Simulation summary

| Formula | Case | Method | Remark | Result |
|---|---|---|---|---|
| amorphous 3:1:1 indium-gallium-zinc oxide | O atom (bonded to 2 In and 2 Zn; 2.84 Å from the defect) at an O vacancy holding one H (charge +1; as H on metal; the missing O was bonded to 2 In and 2 Zn; nearest metals Zn at 1.7 Å, Zn at 1.8 Å, In at 2.5 Å, In at 2.7 Å and Zn at 3.6 Å) | LAK on r²SCAN geometries | such values missed their lab check; a learned potential made the glass | ¹⁷O quadrupolar coupling constant C_Q 2.79 MHz |
| amorphous In-Ga-O with In:Ga = 2:1 | In atom (bonded to 5 O at 2.08 to 2.16 Å), defect-free, quenched sample 5 | r²SCAN | such values missed their lab check, which had only other elements; a learned potential made the glass | nuclear quadrupole interaction constant C_Q(¹¹⁵In) -61 MHz; asymmetry parameter η of the electric field gradient tensor 0.69 |
| pristine Ir(111) | surface Ir atom (bonded to 9 Ir, and to Al of the adsorbate; level with the adsorbate-free surface's top heavy atom; one of 2 alike) beside the adsorbed product of the step AlMe2(OiPr) → AlMe(OiPr)* + Me*, coverage 0.98 per nm² | r²SCAN on r²SCAN+rVV10 geometries | the product may have lower forms | initial-state Bader charge of Ir (no core hole) -0.49 e; final-state Bader charge of Ir, including the core-hole charge -0.59 e |
| reaction Al(CH3)2Cl* → Al(CH3)2* + Cl* on Al-terminated RuAl(100) precovered with 3.1 (Cp) per nm² | 1.61 nm² cell | rev-vdW-DF2 | this method missed its lab check on clean surfaces' barriers; the barrier may be far too high, as the top wasn't joined to the reactant; no saddle, as the path falls straight to the products | E_a along the proposed path (from the adsorbed reactant) 0.63 eV |
| reaction Ru(cymene)(chd)* → Ru(cymene)* + chd* on Ru(0001) precovered with 7.5 O per nm² | 1.59 nm² cell, chd: 1,3-cyclohexadiene, cymene: p-cymene | harmonic transition-state theory on optB88-vdW//rev-vdW-DF2 | the same calculation in rev-vdW-DF2 missed its lab check on clean surfaces' barriers; includes a transfer of charge that depends on the cell, and is probably overstated; the path may rise further; only an estimate, as no saddle converged; may be too fast, as any rise to the separated fragments isn't counted | 200 °C forward rate constant, log10(k/s⁻¹) 3.0; 300 °C forward rate constant, log10(k/s⁻¹) 4.6; 400 °C forward rate constant, log10(k/s⁻¹) 5.8 |
| zinc-blende GeSi | substitutional niobium impurity at the germanium site | HSE06 | a charge may not be stable; unreliable, as a larger cell changes the relaxation energy greatly | Franck–Condon shift for electron capture at charge 0 0.17 eV |
| V_O + S near the interface of a-ZrO2 on a-Al2O3 | 0.1 Å into the amorphous Al2O3 from interface 1 | HSE06 | one site in one model; a metastable level; includes a wider rearrangement of the stack; an unsure charge correction; this method missed its lab check | E_t − E_v (+4/+3), a-ZrO2 2.41 eV; E_t − E_v (+3/+2), a-ZrO2 1.45 eV |
| reaction of aqueous HF2⁻ with Si(SiH3)3-Cl (a cluster model of Si after halogen etching) that breaks the Si-Cl bond | no further explicit waters, etchant at 1 mol/L, associative path | LC-ωPBE-D3(BJ)/SMD//B3LYP-D4 | this method missed its lab check; no saddle was found, so a constrained structure stands in for it; with so few waters the separated reactants lie too high, so the etchant seems too reactive | ΔG of TS2 vs. separated reactants (Si–Cl cleavage, 25 °C) -4.3 kJ mol⁻¹ |